We ran DFT-r2SCAN on Sr2Ir2InSi [P4mm] and found that its average Sr Bader charge is 1.30 e, its average Ir Bader charge is -1.32 e, its average In Bader charge is -0.37 e and its average Si Bader charge is 0.42 e.
When K2Hf(BO3)2 [R-3m] is calculated with DFT-HSE06, the calculated E_gap is 5.84 eV.
When the lithium calcium vanadium fluoride LiCaVF6 [P312] is calculated with r2SCAN+U, the depth of the other spin channel's band edge below the valence band maximum is 3.53 eV and the spin splitting between the conduction band edges is 1.23 eV.
We ran DFT-HSE06 on the bismuth cobalt titanium oxide Bi2CoTiO6 [Pm] and found that its calculated direct band gap is 2.51 eV and its calculated electronic band gap E_g with SOC included is 2.11 eV.